Calculated properties

## BaInCrF<sub>6</sub> (P3m1)
r2SCAN+U results
barium 5p occupation number per atom: 5.9
DOS-weighted average of E − E<sub>VBM</sub> over occupied Ba 5p states: -11.78 eV
indium 5s occupation number per atom: 1.9
DOS-weighted average of E − E<sub>VBM</sub> over occupied In 5s states: -1.31 eV
indium 5p occupation number per atom: 0.5
DOS-weighted average of E − E<sub>VBM</sub> over occupied In 5p states: -4.73 eV

## AuSn<sub>4</sub>As<sub>3</sub> (R3m)
r2SCAN+rVV10 results
gold 5d occupation number per atom: 9.6
occupied Au 5d band centre relative to E<sub>F</sub>: -5.04 eV
tin 5s occupation number per atom: 1.6
occupied Sn 5s band centre relative to E<sub>F</sub>: -7.33 eV
tin 5p occupation number per atom: 2.3
occupied Sn 5p band centre relative to E<sub>F</sub>: -3.73 eV

## potassium diuranate (K<sub>2</sub>U<sub>2</sub>O<sub>7</sub>) (P2<sub>1</sub>/c)
DFT-r2SCAN results
oxygen 2p occupation number per atom: 4.5
DOS-weighted average of E − E<sub>VBM</sub> over occupied O 2p states: -2.42 eV

## LaInSnBi (Pmmm)
r2SCAN+rVV10 results
lanthanum 5d occupation number per atom: 2.3
occupied La 5d band centre relative to E<sub>F</sub>: -2.73 eV
lanthanum 4f occupation number per atom: 0.2
occupied La 4f band centre relative to E<sub>F</sub>: -1.18 eV
indium 5s occupation number per atom: 1.3
occupied In 5s band centre relative to E<sub>F</sub>: -5.05 eV

## Al2CrCl8 (Pca21)
r2SCAN+U+rVV10 results
aluminum 3p occupation number per atom: 1.5
chromium 3d occupation number per atom: 4.6
DOS-weighted average of E − E<sub>VBM</sub> over occupied Cr 3d states: -1.85 eV
chlorine 3p occupation number per atom: 5.4
DOS-weighted average of E − E<sub>VBM</sub> over occupied Cl 3p states: -3.47 eV

## Hf<sub>3</sub>CoIrCuAl<sub>3</sub> (P-6)
DFT-r2SCAN results
hafnium 5d occupation number per atom: 3.1
occupied Hf 5d band centre relative to E<sub>F</sub>: -2.78 eV
cobalt 3d occupation number per atom: 7.8
occupied Co 3d band centre relative to E<sub>F</sub>: -2.14 eV
iridium 5d occupation number per atom: 8.0
occupied Ir 5d band centre relative to E<sub>F</sub>: -3.43 eV

## LaMgCu2Ge2 (P-3m1)
DFT-r2SCAN results
germanium 4s occupation number per atom: 1.5
occupied Ge 4s band centre relative to E<sub>F</sub>: -8.66 eV
germanium 4p occupation number per atom: 3.5
occupied Ge 4p band centre relative to E<sub>F</sub>: -2.70 eV

## ScTaPd<sub>2</sub>Sn<sub>2</sub> (Pmn2<sub>1</sub>)
DFT-r2SCAN results
tin 5s occupation number per atom: 1.4
DOS-weighted average of E − E<sub>VBM</sub> over occupied Sn 5s states: -7.74 eV
tin 5p occupation number per atom: 3.1
DOS-weighted average of E − E<sub>VBM</sub> over occupied Sn 5p states: -2.70 eV